Formula, Space group, Case, Functional, Energy difference ΔE with respect to the unstrained lattice [meV/atom], Average in-plane stress (tensile positive) [GPa]
Ta4Co7Cu, C2/m, +1% biaxial strain in the (100) plane, MACE-MPA-0 (machine-learned potential), 2.789, 3.439